Crystal, Symmetry, System, Functional, Remark, Result
PtNiSi₂, #26, "(010) surface plane, 5.8 Å film", PBEsol, -, surface energy 2.29 J/m^2
Sr₂CuO₂I₂, #139, "nanosheet, 3 layers", PBE+D3(BJ), -, energy of cleavage 0.34 J/m^2
Ga₃AlSb₂As₂, #25, "neutral vacancy on the Ga sublattice (site 2 of 4), 32-atom cell", revPBE, -, computed HOMO-LUMO gap 0.000 eV
RhLiPb₄, #97, -, PBEsol, -, DOS within ~0.4 eV of EF 0.476 states/eV per atom
NbWSe₂S₂, #156, "neutral vacancy on the W sublattice, 24-atom cell, from the pure elements", SevenNet-0 (machine-learned potential), doubtful: it includes the strain energy of another functional's geometry, formation energy E_f 3.43 eV
Si₁₈C₁₇As, #160, -, r2SCAN, -, computed widest gap in the density of states around EF 2.380 eV; computed HOMO-LUMO gap 0.000 eV
NiAs-type MgTe, P63/mmc, "(10-10) surface, 10.9 Å film", r2SCAN, -, average nearest-neighbour interatomic distance 2.929 Å; slab thickness between the outermost nuclei 9.789 Å; minimum nearest-neighbour distance 2.905 Å
half-Heusler LiInSn, #216, "(110) surface plane, 7.1 Å film", PBEsol, -, DOS within ~0.2 eV of EF 0.209 states/eV per atom